AlSCl (space group P3m1), sheet, 2 layers
functional: r2SCAN+D3(BJ)
remark: doubtful
IP: 8.17 eV

SnSeTe(110) slab (space group C2/m), 15.1 Å thick
functional: HSE12s+SOC
remark: doubtful: this k-mesh is coarse for a metal
vacuum work function: 4.87 eV

Ti$_4$N$_2$PSb (space group P-6m2), C$_\text{P}$, site fraction 1/4
functional: PBEsol
energy of substitution: 2.45 eV

La$_5$CS$_4$(110) slab (space group I4/m), 12.9 Å thick
functional: r2SCAN
γ$_{surf}$: 0.83 J/m²

Mn2FeGaC (space group P2/m), N substituting for C, 1 in 6
functional: HSE06
remark: doubtful: it includes the strain energy of another functional's geometry
energy of substitution: -0.98 eV

zirconium niobium nitride ZrNb$_5$N$_6$ (space group R32)
functional: r2SCAN
cell parameter a: 5.197 Å
c-axis lattice parameter: 16.71 Å

Sc$_7$As$_2$Te$_2$ (space group Imm2)
functional: r2SCAN
cell parameter a: 3.865 Å
lattice parameter b: 14.38 Å
c-axis lattice parameter: 8.749 Å

SnSi$_2$Ge$_3$ (space group Cmc2$_1$)
functional: PBEsol
V/N: 23.4 A^3/atom

scandium indium aluminum nitride Sc$_3$In$_3$AlN$_7$ (space group R3m), neutral Sc$_\text{In}$ (site 2 of 3), 42-atom cell, μ$_i$ = μ$_i$(pure element)
functional: r2SCAN
energy of formation: -4.63 eV

WCo (space group R-3m), (11-20) surface, 8.0 Å film
functional: MS0
vacuum work function: 4.18 eV

Zr2NbAu (space group P4/mmm), (110) surface, 4.8 Å film
functional: PBEsol+DMFT
maximum long-time d-shell magnetic moment in the paramagnetic phase: 0.236 Bohr magnetons
largest instantaneous d-shell magnetic moment: 1.791 Bohr magnetons
quasiparticle mass renormalisation: 1.071

intermetallic HfPdAu$_2$(001) slab (space group Pmmn), 15.0 Å thick
functional: r2SCAN
γ$_{surf}$: 1.45 J/m²